Computed values

CrCdGaF6 in P312 was studied in DFT-PBEsol, where its single-crystal elastic constant C44 equals 10.21 GPa, its largest on-site spin moment equals 2.708 μ_B, its polycrystalline Poisson's ratio ν (Hill average) equals 0.370, its longitudinal acoustic velocity (polycrystalline average) equals 3.423 km/s, its speed of sound (shear waves, polycrystal) equals 1.554 km/s and its Θ_D (elastic) equals 210.1 K.
Within MACE-MPA-0 (machine-learned potential), BaNi2P4 in I4/mmm is found to have an enthalpy of formation of -0.67 eV per atom.